Calculations on the (N_O + Zn_i) complex in wurtzite ZnO [P6_3mc] (in its lowest form at each charge) with HSEsol (remark: not checked against measurements) yield a minimum principal component of the elastic dipole tensor, charge state +1, Fermi level at the valence band maximum (positive for expansion) of 10.3 eV, a middle of the three eigenvalues of the elastic dipole P, charge state q = +1, Fermi level pinned at the VBM, P > 0 for expansion of 13.2 eV and a largest principal value of the elastic dipole tensor in charge state +1 with the Fermi level at the VBM (positive for lattice expansion) of 14.5 eV.